We ran PET-OMat-S (machine-learned potential) on tetragonal Pd2CoFe2 in I4mm and found that its Hill shear modulus is 51.30 GPa, its VRH Young's modulus is 139.3 GPa, its c11 is 215.8 GPa, its c12 is 110.8 GPa, its c13 is 157.2 GPa and its c33 is 192.5 GPa. When a sheet of Ge2Sb2S5 is calculated with HSE06 hybrid DFT, the calculated smallest valence-to-conduction band gap at the same k-point is 1.043 eV. We ran HSEsol on a sheet of VAlSe2Te2 and found that its maximum local spin moment is 1.345 Bohr magnetons. We ran DFT-LDA on D022 TaAl3 in I4/mmm (-2% uniaxial strain along [001]) and found that its density of states N(E) averaged over approximately EF ± 0.2 eV is 0.144 states/eV per atom, its total energy per atom referenced to zero strain is 5.529 meV per atom, its stress along the uniaxial loading direction (positive for tension) is -5.781 GPa and its ⟨vF⟩ is 3.375 10⁵ m/s. We ran PET-OMat-S+D3(BJ) (machine-learned potential) on orthorhombic ZnCdSeTe in Pmm2 (remark: without LO-TO splitting) and found that its highest optical phonon frequency at Γ is 185 cm-1. When V4C3N in Pm-3m is calculated with GGA-PBE, the density of states N(E) averaged over approximately EF ± 0.2 eV is 0.580 states/eV per atom. When hexagonal AgCs3O in P6_3/mmc (biaxially strained by -2% in the (10-10) plane) is calculated with GGA-PBEsol, the calculated band-gap energy is 1.41 eV. We ran GGA-PBE on tetragonal Ni5Fe2Mn3 in P4/mmm and found that its ΔEf is -0.01 eV per atom.